Calculated properties

O_i defect in amorphous In-Ga oxide, cation ratio In:Ga = 3:1, charge -2, as an oxide ion, with O bonded to In at 2.03 Å, In at 2.17 Å, In at 2.18 Å by r2SCAN (remark: a learned potential made the glass) => highest local vibrational mode frequency of the defect (harmonic, frozen host) 578 cm⁻¹, Bader charge of that O -1.27 e
interstitial F in amorphous InGaZnO4, charge -1, as a fluoride ion, with F bonded to Ga at 1.88 Å, In at 2.49 Å, In at 2.56 Å by r2SCAN (remark: a learned potential made the glass) => highest local vibrational mode frequency of the defect (harmonic, frozen host) 485 cm⁻¹, Bader charge of that F -0.81 e
one F atom replacing one O atom in amorphous In-Zn oxide (In:Zn atomic ratio 1:2), charge -1, as a fluoride ion, with two electrons trapped near it, with F bonded to Zn at 1.96 Å, Zn at 2.04 Å, Zn at 2.09 Å by r2SCAN (remark: a learned potential made the glass; in a larger cell the conduction band may take its electrons) => highest local vibrational mode frequency of the defect (harmonic, frozen host) 411 cm⁻¹, Bader charge of that F -0.79 e
substitutional F at the O site in a-InGaZnO with In:Ga:Zn = 2:1:2, fluorine incorporated as fluoride, binding zinc at 2.12 Å and two indium atoms at 2.13 and 2.20 Å, defect charge +1 by r2SCAN (remark: a learned potential made the glass) => highest local vibrational mode frequency of the defect (harmonic, frozen host) 424 cm⁻¹, Bader charge of that F -0.79 e
O_i defect in amorphous Ga-Zn oxide, cation ratio Ga:Zn = 1:1, charge -2, as an oxide ion, with O bonded to Ga at 1.81 Å, Zn at 1.93 Å, Zn at 1.94 Å by r2SCAN (remark: a learned potential made the glass) => highest local vibrational mode frequency of the defect (harmonic, frozen host) 680 cm⁻¹, Bader charge of that O -1.31 e
one Cl atom replacing one O atom in amorphous Ga-Zn oxide (Ga:Zn atomic ratio 2:1), charge +1, as a chloride ion, with Cl bonded to Ga at 2.30 Å, Ga at 2.36 Å, Ga at 2.48 Å by r2SCAN (remark: a learned potential made the glass) => highest local vibrational mode frequency of the defect (harmonic, frozen host) 335 cm⁻¹, Bader charge of that Cl -0.62 e
substitutional F at the O site in a-InGaZnO with In:Ga:Zn = 5:1:6, charge -1, as a fluoride ion, with two electrons trapped near it, with F bonded to Zn at 2.03 Å, In at 2.13 Å, In at 2.26 Å by r2SCAN (remark: a learned potential made the glass; in a larger cell the conduction band may take its electrons) => highest local vibrational mode frequency of the defect (harmonic, frozen host) 388 cm⁻¹, Bader charge of that F -0.79 e
Cl interstitial in amorphous In-Ga-Zn-O (In:Ga:Zn = 1:4:1), charge -1, as a chloride ion, with Cl bonded to Zn at 2.46 Å, In at 2.79 Å, In at 2.89 Å by r2SCAN (remark: a learned potential made the glass) => highest local vibrational mode frequency of the defect (harmonic, frozen host) 248 cm⁻¹, Bader charge of that Cl -0.70 e
N on O's site in amorphous Ga2O3, charge -1, as a nitride ion, with N bonded to Ga at 1.83 Å, Ga at 1.86 Å, Ga at 1.93 Å, Ga at 2.10 Å by r2SCAN (remark: a learned potential made the glass) => highest local vibrational mode frequency of the defect (harmonic, frozen host) 821 cm⁻¹, Bader charge of that N -1.60 e
F on O's site in amorphous In-Ga oxide (In:Ga = 1:5), charge +1, as a fluoride ion, with F bonded to Ga at 1.89 Å, Ga at 1.93 Å, Ga at 2.32 Å by r2SCAN (remark: a learned potential made the glass) => highest local vibrational mode frequency of the defect (harmonic, frozen host) 493 cm⁻¹, Bader charge of that F -0.78 e
substitutional Cl at the O site in a-InGaZnO with In:Ga:Zn = 2:1:1, charge -1, as a chloride ion, with two electrons trapped near it, with Cl bonded to Ga at 2.28 Å, Zn at 2.45 Å, In at 2.73 Å, Zn at 2.80 Å by r2SCAN (remark: a learned potential made the glass; in a larger cell the conduction band may take its electrons) => highest local vibrational mode frequency of the defect (harmonic, frozen host) 308 cm⁻¹, Bader charge of that Cl -0.64 e
one F atom replacing one O atom in amorphous In-Ga oxide (In:Ga atomic ratio 2:1), fluorine incorporated as fluoride, binding gallium at 2.00 Å and two indium atoms at 2.13 and 2.46 Å, defect charge +1 by r2SCAN (remark: a learned potential made the glass) => highest local vibrational mode frequency of the defect (harmonic, frozen host) 417 cm⁻¹, Bader charge of that F -0.79 e